DFT results

orthorhombic Fe4Ni3 (#71), -3.6% biaxial strain in the (001) plane by DFT-PBEsol -> computed bandgap 0.00 eV
galena (PbS) (Fm-3m) by DFT-PBE -> compression modulus 53 GPa [experiment: bulk modulus 62 GPa (298 K, adiabatic)]
orthorhombic PbAl2ZrO6 (#44), -1.5% biaxial strain in the (010) plane by PW91 -> computed bandgap 2.26 eV
BaHgO2 (R-3m) by PBE+D3(BJ) -> formation energy from the elements -1.65 eV per atom
MnCoAl2 (P4/mmm), +1.2% biaxial strain in the (110) plane by optB88-vdW -> net spin moment 0.36 μ_B/atom
rhombohedral CuZnSn2O6 (#146) by DFT-HSE06 -> net spin moment 0.10 μ_B/atom
TiSiO4 (C2), +1.5% biaxial strain in the (001) plane by DFT-PBEsol -> strain energy Es 4.304 meV atom⁻¹, ⟨σ∥⟩ (tension positive) 2.398 GPa
cubic LaSn3 (#221), on the lattice of LaPb3 by DFT-PBE (remark: without LO-TO splitting) -> highest optical phonon frequency at Γ 112 cm⁻¹